hexagonal La2O3 in P-3m1, electrons by r2SCAN + SOC => Seebeck coefficient S at T = 300 K and doping concentration 1e+18 cm⁻³ -664 μV/K, Seebeck coefficient S at T = 300 K and doping concentration 1e+19 cm⁻³ -467 μV/K, Seebeck coefficient S at T = 300 K and doping concentration 1e+20 cm⁻³ -280 μV/K, Seebeck coefficient S at T = 300 K and doping concentration 1e+21 cm⁻³ -126 μV/K
W3MoSe4S4 in P3m1 by HSE06 + SOC => undoped electrical conductivity over relaxation time along the a axis at 600 K 0.00079 ×10¹⁸ per Ω m s, undoped electrical conductivity over relaxation time along the a axis at 900 K 0.027 ×10¹⁸ per Ω m s
NiSiTe in Pca21, electrons in the conduction band by r2SCAN + SOC (remark: The undoped crystal's own electrons and holes change the coefficient by 10 μV/K or more up to 10²⁰ per cm³ at 300 K, up to 10²¹ at 600 K and up to 10²¹ at 900 K, and the second set's often at heavier doping and lower temperature too. Those values, of which some even have their sign reversed, hang on the overlap, and on giving electrons and holes the same relaxation time. r2SCAN can close a real gap. HSE06 gives these bands no gap) => Seebeck coefficient S at T = 300 K and doping concentration 1e+18 cm⁻³ 40 μV/K, Seebeck coefficient S at T = 300 K and doping concentration 1e+19 cm⁻³ 40 μV/K, Seebeck coefficient S at T = 300 K and doping concentration 1e+20 cm⁻³ 35 μV/K, Seebeck coefficient S at T = 300 K and doping concentration 1e+21 cm⁻³ -26 μV/K
Ti6NiBi2 in P-62m by DFT (r2SCAN) => formation energy per atom -0.3 eV atom⁻¹
Sr4CaTe5 in I4/mmm, at 300 K by r2SCAN+rVV10 => κL 7.4 W/m-K, lattice contribution to thermal conductivity in the isotopically pure limit 7.6 W/m-K, lattice thermal conductivity at a grain size of 100 nm 4.8 W/m-K, thermal diffusivity due to phonons 6.6 mm²/s, CV 1.12 MJ/(m³ K), anharmonic phonon linewidth as a percentage of phonon frequency (weighted by heat capacity) 1.2
CsGaUO2(PO4)2 in P-1 by DFT (r2SCAN) => highest infrared-active longitudinal optical mode frequency 1180 cm⁻¹
SrGeTeO6 in P312 by DFT (r2SCAN) (remark: signs depend on the cell's orientation) => ionic contribution to the electro-optic coefficient r22 0.25 pm/V, ionic contribution to the electro-optic coefficient r41 0.04 pm/V
tetragonal LaOCl in P4/nmm by DFT (r2SCAN) => calculated minimum vertical gap between the valence and conduction bands 4.56 eV
FeVMoO7 in P-1 by r2SCAN+U => average self-force constant of Fe 223 N/m, average self-force constant of V 760 N/m, average self-force constant of Mo 946 N/m, average self-force constant of O 260 N/m
BiTa2O6F in Imma by DFT (r2SCAN) => nearest-neighbour bond length d(Ta–O) 1.96 angstrom, nearest-neighbour bond length d(Bi–F) 2.23 angstrom
Pb2Se5 in P1 by r2SCAN + SOC (remark: The undoped crystal's own electrons and holes change the coefficient by 10 μV/K or more up to 10¹⁸ per cm³ at 300 K, up to 10¹⁹ at 600 K and up to 10²⁰ at 900 K, and the second set's often at heavier doping and lower temperature too. Those values, of which some even have their sign reversed, hang on the gap, and on giving electrons and holes the same relaxation time. r2SCAN usually makes a gap too narrow. HSE06 gives these bands a gap of 0.59 eV) => σ3/τ (undoped, 300 K) 0.012 ×10¹⁸ per Ω m s, σ3/τ (undoped, 600 K) 0.35 ×10¹⁸ per Ω m s, σ3/τ (undoped, 900 K) 1.1 ×10¹⁸ per Ω m s
MgHg2S3 in Cmc21, p-type carriers by HSE06 + SOC => maximum power factor per unit relaxation time (PF/τ) for Seebeck magnitudes ≥ 100 μV/K at 300 K 10 ×10¹⁰ W/(m K² s)
Co4Pt5 in I4/mmm by DFT (r2SCAN) => Δa/a (%) per 1% ΔV/V 0.31, linear strain along c (%) per 1% increase in volume 0.38
alpha-LiGaSiO4 by DFT (r2SCAN) => electron–LO-phonon coupling constant αe 1.89, polaron binding energy for electrons 154 meV, polaron effective mass m*p (electron) 0.70 m₀, average energy of the polar longitudinal-optic modes 80 meV
2H-tungsten ditelluride in P63/mmc, p-type carriers by PBEsol on HSE06 bands + SOC => μ_drift (300 K) 670 cm²/Vs, μw (300 K) 530 cm²/Vs, diffusivity at 300 K 17 cm²/s, transport relaxation time τ at 300 K 170 fs, percentage of resistivity due to acoustic-phonon scattering, rounded to the nearest 5 percent 15, conductivity effective mass at 300 K 0.45 m₀
Rb2SiS3 in C2/m, at 300 K by r2SCAN+rVV10 => ω at 50% κph accumulation (100 nm grains) 37 cm⁻¹, ω at 90% κph accumulation (100 nm grains) 112 cm⁻¹